Ag_6 supported on the 0.25 ML (2×2) phase of hcp-bound O on Ru(0001), energetically best mounded or standing shape; r²SCAN+rVV10 (remark: the slab's magnetism may be an artefact); closest Ag···Ag contact within the cluster 2.70 angstrom; nearest-neighbor distance to a surface Ru atom 2.76 angstrom; Bader charge transfer from the cluster to the support (positive when the cluster loses electrons) 0.43 e; cluster net spin magnetic moment from Hirshfeld analysis 0.0 μ_B; adhesion energy from a single-point free-cluster reference at the supported geometry (positive if bound) 8.74 eV
Ag_4 cluster on the clean α-Al2O3(0001) surface, energetically best mounded or standing shape; r²SCAN+rVV10; closest Ag···Ag contact within the cluster 2.59 angstrom; nearest-neighbor distance to a surface O atom 2.30 angstrom; Bader charge transfer from the cluster to the support (positive when the cluster loses electrons) -0.01 e; cluster net spin magnetic moment from Hirshfeld analysis 0.0 μ_B; adhesion energy from a single-point free-cluster reference at the supported geometry (positive if bound) 3.03 eV
Ag3 cluster adsorbed on the bare TiN(111) surface with Ti termination, lowest-energy 2D structure, lying flat; PBEsol (remark: the slab's magnetism may be an artefact); closest Ag···Ag contact within the cluster 2.91 angstrom; nearest-neighbor distance to a surface Ti atom 2.74 angstrom; Bader charge transfer from the cluster to the support (positive when the cluster loses electrons) -1.73 e; cluster net spin magnetic moment from Hirshfeld analysis 0.0 μ_B; adhesion energy from a single-point free-cluster reference at the supported geometry (positive if bound) 7.45 eV
Ag_6 on H-terminated Si(100)-(2×1), one H per dimer atom, lowest-energy 2D structure, lying flat; r²SCAN+rVV10 (remark: the flat form isn't level); closest Ag···Ag contact within the cluster 2.60 angstrom; nearest-neighbor distance to a surface H atom 1.92 angstrom; Bader charge transfer from the cluster to the support (positive when the cluster loses electrons) -0.03 e; cluster net spin magnetic moment from Hirshfeld analysis 0.0 μ_B; adhesion energy from a single-point free-cluster reference at the supported geometry (positive if bound) 3.58 eV
Ag_4 cluster adsorbed on Co(0001), lowest-energy 2D structure, lying flat; RPBE; closest Ag···Ag contact within the cluster 2.91 angstrom; nearest-neighbor distance to a surface Co atom 2.63 angstrom; Bader charge transfer from the cluster to the support (positive when the cluster loses electrons) -0.14 e; cluster net spin magnetic moment from Hirshfeld analysis 0.0 μ_B; adhesion energy from a single-point free-cluster reference at the supported geometry (positive if bound) 4.37 eV